hexagonal YGe2 (P6/mmm) was studied in r²SCAN, where its V/N equals 21.6 Å³/atom.

D03 Mn3Ga (ferromagnetic (110) planes stacked antiferromagnetically) was studied in PBEsol, where its ρ equals 8.519 g/cc and its mean nearest-neighbour distance equals 2.448 Å. In the lab, Mn3Ga (tetragonal, I4/mmm) shows a density of 7184 kg/m³ (300 K, from X-ray cell).

Within MACE-MPA-0 (machine-learned potential), orthorhombic Ag3AuCu2Sn2 (Amm2) is found to have a V/N of 18.0 Å³/atom.

Within rSCAN, monoclinic NaCrO2 (C2/m) is found to have an effective mass of electrons of 1.16 mₑ.

Within SCAN, NbRh (Pmma) (+1.5% shear strain between [010] and [100]) is found to have a DOS within ~0.2 eV of E_F of 0.894 states/eV per atom and an average Fermi velocity of 4.275 10⁵ m/s.

rhombohedral Li7ZrO6 (R3) was studied in SevenNet-0 (machine-learned potential), where its V/N equals 10.1 Å³/atom.

Within LDA, CuSe (P4/nmm) (remark: doubtful: it includes the strain energy of another functional's geometry) is found to have a formation enthalpy of -0.07 eV per atom. In experiments on CuSe (P63/mmc), the formation enthalpy is -39.5 kJ/mol (298 K).

monoclinic VMnB8 (P2/m) was studied in PET-OMat-S (machine-learned potential), where its V/N equals 7.5 Å³/atom.

monoclinic Pb3ZrTi2O9 (Pm) was studied in PBE+U (remark: doubtful), where its directional harmonic mean hole mass ⟨1/m_h*⟩⁻¹ equals 0.600 mₑ.

monoclinic NaScZn4N4 (P2/m) was studied in PBEsol, where its formation enthalpy equals -0.37 eV per atom.

monoclinic CsH2PO4 (P21/m) was studied in PBEsol, where its shortest P nearest-neighbour distance equals 1.517 Å and its first-shell P bond distance (max.) equals 1.575 Å.

tetragonal MgCu2O3 (P4mm) (at 12 GPa) was studied in LDA (remark: doubtful), where its DOS within ~0.4 eV of E_F equals 0.486 states/eV per atom.

orthorhombic SnSiO4 (Cmmm) was studied in GW (G0W0@PBE), where its calculated electronic band gap equals 3.61 eV.

Within PBE+U, monoclinic Ba2CoTl2O6 (Cm) is found to have a unit cell dimension a of 5.543 Å, a lattice parameter b of 23.55 Å, a unit-cell edge length c of 3.918 Å and a conventional unit-cell parameter β of 134.3 deg.

Within rev-vdW-DF2, hexagonal GeSb4Te7 is found to have a unit cell dimension a of 4.304 Å, a unit-cell edge length c of 23.65 Å, a ρ of 6.358 g/cc, a mean nearest-neighbour distance of 3.033 Å, a shortest Sb nearest-neighbour distance of 3.024 Å and a first-shell Sb bond distance (max.) of 3.192 Å. In experiments on it, a = 4.21, c = 23.65 Å (hexagonal) and the density is 6.503 g/cm³ (trigonal, calculated from lattice parameters).

rhombohedral Co2ReCrO6 (R3) was studied in PBE+U, where its largest local magnetic moment (spin contribution) equals 3.080 μB.